Simulation summary

| formula | system | method | remark | result |
|---|---|---|---|---|
| Al-terminated C2/m CuAl(001) with one adsorbed H atom per cell | cut with its top layer 0.22 Å above the next (Al) layer, termination variant 1, 146 Å² surface cell, cell with β = 125° | r2SCAN meta-GGA | the bare face reconstructs in this cell | mean Al-H bond length between added atoms and the substrate 1.59 Å |
| D022 Al3Hf(112) with one adsorbed H atom per cell | surface unit cell of area 116 Å² | r2SCAN meta-GGA | - | mean Al-H bond length between added atoms and the substrate 1.84 Å; mean Hf-H bond length between added atoms and the substrate 1.95 Å |
| (111)-oriented cubic L12 Al₃Zr at a coverage of one hydrogen adatom per cell | surface unit cell of area 116 Å² | r2SCAN meta-GGA | - | mean Al-H bond length between added atoms and the substrate 1.92 Å; mean Zr-H bond length between added atoms and the substrate 2.05 Å |